First-principles data

According to DFT (PBEsol), HgBe4SSe4 (R3m) has a calculated energy band gap of 0.64 eV.

At the GFN1-xTB (tight binding) level, Pb6SSe4Te (P3m1) ((0001)-plane biaxial strain: +2.4%, cell clamped out of plane) shows an elastic strain energy of 16.86 meV atom⁻¹ and an average in-plane stress (tensile positive) of 4.028 GPa.

According to r2SCAN meta-GGA, Mn5CoIn6 (Immm) has a total magnetic moment per atom of 1.50 Bohr magnetons per atom.

According to DFT (PBEsol), ordered Ba0.5Ca0.5Mn2As2 (Pm) (+1% isotropic strain within the (001) plane) has a volume per atom of 19.1 Å³/atom.

According to r2SCAN meta-GGA, WGaP (C2) ((001)-plane biaxial strain: +4.5%, cell clamped out of plane) has an average nearest-neighbour interatomic distance of 2.512 Å, a shortest center-to-vertex distance in the P coordination polyhedron of 2.453 Å and a longest P bond length in the first coordination shell of 3.246 Å.

According to EAM (force field), Au2Ag3 (R-3m) (remark: without LO-TO splitting) has an ω_max(Γ) of 156 cm^-1.

According to HSE06+D3, phenanthrene (C14H10) (1 GPa) has a calculated smallest valence-to-conduction band gap at the same k-point of 3.582 eV.

According to HISS, Ti5VRhNi (Pmm2) has a calculated energy band gap of 0.00 eV.

According to HSE06 hybrid DFT, LaFeSnN (P4/nmm) (FM) has a calculated energy band gap of 0.00 eV.

According to LAK, SrPb2SnTe3S (Pm) has a directional harmonic mean hole mass ⟨1/mh*⟩⁻¹ of 0.148 m₀.

According to PET-MAD-S 1.6 (machine-learned potential), Zr2Sn (P4/nmm) has a C44 of 45.15 GPa and a ν_VRH of 0.327.

According to sX-LDA, MgIn2HfN4 (P2/m) has a lowest photon energy hν with α ≥ 10 μm⁻¹ of 3.409 eV, a 589 nm reflectivity of 22.96 %, a real part of the complex refractive index at 589 nm of 2.840, an absorption index k at 589 nm of 0.000, a real part of the complex refractive index at 193 nm of 2.277 and an absorption index k at 193 nm of 1.717.

According to PET-OMat-S (machine-learned potential), CaInVF6 (P312) (-1% uniaxial strain parallel to [0001]) has a volume per atom of 18.5 Å³/atom.

At the HSE06 hybrid DFT level, Fe3Ge (Pm-3m) shows a total magnetic moment per atom of 2.05 Bohr magnetons per atom. In the lab, it shows a saturation moment per atom of 1.65 μB (cubic L1_2 (ε1), 0 K).

According to vdW-DF-C09, LiMnC2O6 (R-3) has a total magnetic moment per atom of 0.40 Bohr magnetons per atom.

According to HSE06 hybrid DFT, NaCl-type NpTe has a volume per atom of 30.3 Å³/atom.